Simulation summary

Formula; Space group; Case; Method; Density of states within about 0.4 eV of the Fermi energy [states/eV per atom]
tetragonal ZrNiGe2; P4/nmm; point defect Hf(Zr), 1-in-8 replacement; PBEsol; 0.631